Calculated properties

When Ga_Si (next to 2 C) in Si4C3Ge (Pmm2, no. 25) (1/16 substitution) is calculated with r2SCAN meta-GGA, the substitution energy E_sub is -0.70 eV.
When S_Cl in a sheet of Ge4P2BrCl (1/4 substitution) is calculated with MACE-MPA-0 (machine-learned potential), the substitution energy E_sub is 0.68 eV.
When Br_S (next to 3 Ti) in TiZrS2Se2 (P3m1, no. 156) (1/8 substitution) is calculated with MACE-MPA-0+D3(BJ) (machine-learned potential), the substitution energy E_sub is -0.27 eV.
We ran r2SCAN meta-GGA on Co substituting for Fe in rhombohedral BiFeO3 (R3c) (1 in 6) and found that its substitution energy E_sub is 1.56 eV.
When Sn_Y in Y2AuAgO4 (P-6m2, no. 187) (1/8 substitution) is calculated with DFT-LDA (remark: doubtful: it includes the strain energy of another functional's geometry), the substitution energy E_sub is 6.51 eV.
We ran DFT (PBEsol) on Zn_Al in AlTaO4 (aluminum tantalate) (Cmmm, no. 65) (1/4 substitution) and found that its substitution energy E_sub is 5.71 eV.
When I substituting for Se (3-fold site) in Nb4VSe8 (P63/mmc) (1 in 16) is calculated with r2SCAN meta-GGA, the substitution energy E_sub is 0.66 eV.
When Y_Mg in Zn2MgO3 (Pmm2, no. 25) (1/8 substitution) is calculated with DFT (PBEsol), the substitution energy E_sub is -0.92 eV.
We ran DFT (PBEsol) on Cd_Al in Al2Ru (Fddd, no. 70) (1/16 substitution) and found that its substitution energy E_sub is 2.25 eV.
When Mg substituting for Li in LiC (Immm) (1 in 16) is calculated with optB86b-vdW (remark: doubtful: it includes the strain energy of another functional's geometry), the substitution energy E_sub is 1.10 eV.
We ran r2SCAN meta-GGA on Se_N (next to 1 Al and 3 In) in AlInN2 (R3m, no. 160) (1/14 substitution) (remark: doubtful) and found that its substitution energy E_sub is 3.14 eV.
We ran MACE-MPA-0 (machine-learned potential) on Br_Se (next to 3 W) in Mo3WSe2Te6 (P3m1, no. 156) (1/6 substitution) (remark: doubtful: it includes the strain energy of another functional's geometry) and found that its substitution energy E_sub is 0.93 eV.
When Al_Si (next to 4 C) in GeSi2C2Sn (P3m1, no. 156) (1/8 substitution) is calculated with DFT (PBEsol), the substitution energy E_sub is -0.95 eV.
When Bi_W (site 1 of 7) in W7TaN8 (Pm, no. 6) (1/14 substitution) is calculated with vdW-DF2 (remark: doubtful: it includes the strain energy of another functional's geometry), the substitution energy E_sub is -1.01 eV.
We ran PBE+D3 on Ge_Ga in Ga2InAs2Sb (Cm, no. 8) (biaxially strained by -1% in the ordered crystal's own (001) plane, 1 out of 10) (remark: doubtful: it includes the strain energy of another functional's geometry) and found that its substitution energy E_sub is 0.88 eV.
When P_Si in Si (silicon) (R-3m, no. 166) (-2.4% biaxial strain in the (111) plane, 1/32 doping) is calculated with DFT (PBEsol), the substitution energy E_sub is -0.04 eV.
When Cd_In in a sheet of GaInSSe (1/9 substitution) is calculated with BLYP+D3 (remark: doubtful: it includes the strain energy of another functional's geometry), the substitution energy E_sub is 0.66 eV.
When P_S (next to 3 Nb) in WNbS4 (P-6m2, no. 187) (1/16 substitution) is calculated with MACE-MPA-0 (machine-learned potential) (remark: doubtful: it includes the strain energy of another functional's geometry), the substitution energy E_sub is 1.89 eV.
We ran r2SCAN meta-GGA on B_C (next to 4 Hf and 2 Ti) in TiHf3C4 (Pm-3m, no. 221) (1/16 substitution) and found that its substitution energy E_sub is 1.34 eV.
We ran r2SCAN meta-GGA on Li substituting for Ru in Heusler TiRu2Al (Fm-3m) (1 in 16) (remark: doubtful: it includes the strain energy of another functional's geometry) and found that its substitution energy E_sub is 1.08 eV.
When Al_Si in beta-silicon nitride (1/12 substitution) is calculated with DFT (PBE), the substitution energy E_sub is 1.33 eV.
We ran MACE-MPA-0 (machine-learned potential) on Sn_Ga (site 1 of 2) in Al2GaN3 (R3, no. 146) (1/8 substitution) and found that its substitution energy E_sub is 1.78 eV.
When Al_Cu in CuSnO2 (P4mm, no. 99) (1/8 substitution) is calculated with PBE+D3(BJ), the substitution energy E_sub is -4.43 eV.
When Pb_Sc in InScN2 (R-3m, no. 166) (1/7 substitution) is calculated with DFT (PBE) (remark: doubtful: it includes the strain energy of another functional's geometry), the substitution energy E_sub is 7.05 eV.
When Pt_Ni (9-fold site) in Al5Ni2 (P63/mmc, no. 194) (1/8 substitution) is calculated with DFT (PBEsol), the substitution energy E_sub is -0.65 eV.
When I_Br in NaAgBr2 (R-3m, no. 166) (1/14 substitution) is calculated with DFT (PBE) (remark: doubtful: it includes the strain energy of another functional's geometry), the substitution energy E_sub is 0.43 eV.
We ran SevenNet-l3i5+D3(BJ) (machine-learned potential) on Zn_Ga (site 4 of 4) in Ga4Te2SeS (P3m1, no. 156) (1/16 substitution) and found that its substitution energy E_sub is 0.46 eV.
When Ni_Al in ZnAl3 (Pm-3m, no. 221) (1/24 substitution) is calculated with DFT (PBE), the substitution energy E_sub is -0.78 eV.
When Ta_Mo in MoWSTe3 (P3m1, no. 156) (1/4 substitution) is calculated with DFT-LDA (remark: doubtful: it includes the strain energy of another functional's geometry), the substitution energy E_sub is -0.69 eV.
When Sb_Si in Ge3Si3N8 (P-6, no. 174) (1/6 substitution) is calculated with revPBE+D3(BJ) (remark: doubtful: it includes the strain energy of another functional's geometry), the substitution energy E_sub is 6.83 eV.
We ran PET-OMat-S+D3(BJ) (machine-learned potential) on Co_Ga (site 2 of 2) in defect chalcopyrite zinc thiogallate (I-4, no. 82) (1/10 substitution) and found that its substitution energy E_sub is 2.09 eV.
When Ge_B in Al3BSb2As2 (Pmm2, no. 25) (1/4 substitution) is calculated with DFT-LDA (remark: doubtful: it includes the strain energy of another functional's geometry), the substitution energy E_sub is -1.34 eV.